| Compound | Symmetry | System | Method | Remark | Result |
|---|---|---|---|---|---|
| Nb3Si5C8 | P3m1 | at 8 GPa | r2SCAN | - | near-Fermi-level density of states (DOS, window half-width ≈ 0.4 eV) 0.325 states/eV per atom |
| Cu$_3$CdHfO$_6$ | No. 160 | - | MACE-MPA-0 (machine-learned potential) | without LO-TO splitting | highest phonon wavenumber at q = 0 (without LO–TO splitting) 591 cm^-1 |
| Ac$_2$HfN$_2$Te$_2$ | No. 139 | - | PBEsol | doubtful | direction-averaged optical dielectric constant 11.58; mean long-wavelength refractive index 3.404 |
| C7H7NO2Te4 | P21/c | - | r²SCAN+D3(BJ) | - | reciprocal of the direction-averaged inverse hole effective mass 1.409 m0 |